DFT results

Formula, System, Theory, Remark, Result
homogeneous gas-phase silylation step ZnCl2 + SiHCl3 → Zn(SiCl3)Cl + HCl, -, ωB97M-V//ωB97X-D3(BJ), not checked against measurements, H(products) − H(reactants) at 298 K 88.8 kJ mol⁻¹; Gibbs free energy of reaction at 100 °C and 1 bar 89.9 kJ mol⁻¹; Gibbs free energy of reaction at 200 °C and 1 bar 90.7 kJ mol⁻¹; Gibbs free energy of reaction at 300 °C and 1 bar 91.5 kJ mol⁻¹; Gibbs free energy of reaction at 400 °C and 1 bar 92.3 kJ mol⁻¹
gas-phase reaction P(NMe2)3 + NH3 → P(NH2)(NMe2)2 + HNMe2, -, ωB97M-V//PBE0-D3(BJ), not checked against measurements, "molar enthalpy of reaction, Δ_rH_m, at 298 K 12.0 kJ mol⁻¹; reaction Gibbs energy, Δ_rG, at T = 298 K and p = 1 bar 5 kJ mol⁻¹; reaction Gibbs energy, Δ_rG, at T = 500 K and p = 1 bar -1 kJ mol⁻¹; reaction Gibbs energy, Δ_rG, at T = 700 K and p = 1 bar -6 kJ mol⁻¹"
the gas-phase reaction MoF4 + NH3 → MoF3(NH2) + HF, -, PBE0-D3(BJ), not checked against measurements, "molar enthalpy of reaction, Δ_rH_m, at 298 K 33.3 kJ mol⁻¹; ΔS(298 K, 1 bar) for the reaction 13 J/(mol K)"
the gas-phase reaction Ge(acac)2 + H2O → Ge(OH)(acac) + Hacac, acac: acetylacetonato, ωB97M-V//PBE0-D3(BJ), not checked against measurements, "molar enthalpy of reaction, Δ_rH_m, at 298 K 7.5 kJ mol⁻¹; reaction Gibbs energy, Δ_rG, at T = 298 K and p = 1 bar -6 kJ mol⁻¹; reaction Gibbs energy, Δ_rG, at T = 500 K and p = 1 bar -17 kJ mol⁻¹; reaction Gibbs energy, Δ_rG, at T = 700 K and p = 1 bar -27 kJ mol⁻¹"
gas-phase reaction Al(CH3CH(CH2)CH3)2I → Al(CH3CH(CH2)CH3)I + CH3CH(CH2)CH3, -, PBE0-D3(BJ), not checked against measurements, "298 K enthalpy of reaction 307.9 kJ mol⁻¹; reaction entropy change, ΔS_r, at 298 K and 1 bar 205 J/(mol K)"
gas-phase reaction Sn(Me-amd)2 + H2O → Sn(OH)(Me-amd) + HMe-amd, "Me-amd: N,N'-dimethylacetamidinato", ωB97M-V//PBE0-D3(BJ), not checked against measurements, "molar enthalpy of reaction, Δ_rH_m, at 298 K 9.1 kJ mol⁻¹; reaction Gibbs energy, Δ_rG, at T = 298 K and p = 1 bar 0.0 kJ mol⁻¹; reaction Gibbs energy, Δ_rG, at T = 500 K and p = 1 bar -10 kJ mol⁻¹; reaction Gibbs energy, Δ_rG, at T = 700 K and p = 1 bar -20 kJ mol⁻¹"
gas-phase reaction Cu(NEt2) → CuH + EtN=CHMe, -, r2SCAN-D4//PBE0-D3(BJ), not checked against measurements, "molar enthalpy of reaction, Δ_rH_m, at 298 K 65.5 kJ mol⁻¹"
exchange reaction MoF6(g) + SiH(CH3)3(g) → MoHF5(g) + SiF(CH3)3(g), -, PBE0-D3(BJ)//ωB97X-D3(BJ), not checked against measurements, H(products) − H(reactants) at 298 K -34.0 kJ mol⁻¹
the gas-phase oxidative addition RhCl(PF3)2 + SiH2Cl2 → RhH(SiHCl2)Cl(PF3)2, -, PW6B95-D3(BJ)//ωB97X-D3(BJ), the same calculation in ωB97M-V missed its lab check on transition metals' reaction enthalpies, H(products) − H(reactants) at 298 K -93.1 kJ mol⁻¹
insertion reaction GaF3 + SiH2 → Ga(SiH2F)F2 in the gas phase, -, CCSD(T)//ωB97X-D3(BJ), -, H(products) − H(reactants) at 298 K -302.4 kJ mol⁻¹
gas-phase reaction Al(N(CH3)2)Cl2 → Al(N(CH3)2)Cl + Cl, -, ωB97M(2)//PBE0-D3(BJ), not checked against measurements, 298 K enthalpy of reaction 493.9 kJ mol⁻¹
the gas-phase ligand exchange CrO2Cl2 + Al(CH3)3 → CrO2(CH3)Cl + Al(CH3)2Cl, -, r2SCAN-D4//ωB97X-D3(BJ), "not checked against measurements; a species has a lower, rearranged form", H(products) − H(reactants) at 298 K -77.7 kJ mol⁻¹
gas-phase reaction AlF2I → AlF2 + I, -, rev-vdW-DF2//PBE0-D3(BJ), not checked against measurements, 298 K enthalpy of reaction 312.8 kJ mol⁻¹
gas-phase reaction Ti(OMe)4 → TiH(OMe)3 + HCHO, -, ωB97M(2)//PBE0-D3(BJ), not checked against measurements, "molar enthalpy of reaction, Δ_rH_m, at 298 K 230.1 kJ mol⁻¹"
gas-phase reaction W((CH3)3CN)2(N(CH3)2)2 → WH((CH3)3CN)2(N(CH3)2) + CH3NCH2, -, PBE0-D3(BJ), not checked against measurements, "298 K enthalpy of reaction 168.8 kJ mol⁻¹; reaction entropy change, ΔS_r, at 298 K and 1 bar 178 J/(mol K)"
gas-phase abstraction Ru(acac)2(CO)2 + H → Ru(CH3C(O)CHC(CH2)O)(acac)(CO)2 + H2, acac: acetylacetonate, PW6B95-D3(BJ)//ωB97X-D3(BJ), the same calculation in ωB97M-V missed its lab check on transition metals' reaction enthalpies, H(products) − H(reactants) at 298 K -42.9 kJ mol⁻¹